Calculated properties

- amorphous multicomponent oxide with In, Ga and Zn cations in a mole ratio of 5:1:6, O atom (bonded to 2 In, 1 Ga and 1 Zn; 3.99 Å from the defect) at interstitial H (charge -1; as H on metal; nearest metals In at 2.1 Å, In at 2.2 Å, In at 2.2 Å, In at 2.9 Å and Zn at 2.9 Å): HSE06 on r²SCAN geometries (remark: such values missed their lab check; a learned potential made the glass; usually not the lowest form at this charge) quadrupole coupling C_Q of ¹⁷O -2.60 MHz